First-principles data

A Mn-for-Si substitution (Mn_{Si}) in 4H-silicon carbide (4H polytype, quasi-cubic Si site, q = -2, spin moment 5 μ_B, defect density 1e20 cm⁻³, without phonon-carrier scattering) was studied in HSE06 (partly with r2SCAN force constants) + T-matrix and Boltzmann transport (remark: the same calculation in r2SCAN missed its lab check on dopants that give free carriers; leaves out scattering by the defect's spin or reorientation), where its mean phonon-defect scattering rate from the mass change alone (2 THz) equals 0.070 ns⁻¹, its mean phonon-defect scattering rate from the mass change alone (3 THz) equals 0.41 ns⁻¹, its mean phonon-defect scattering rate from the mass change alone (4 THz) equals 1.6 ns⁻¹, its mean phonon-defect scattering rate from the mass change alone (6 THz) equals 18 ns⁻¹, its mean phonon-defect scattering rate from the mass change alone (8 THz) equals 97 ns⁻¹ and its mean phonon-defect scattering rate from the mass change alone (12 THz) equals 42 ns⁻¹.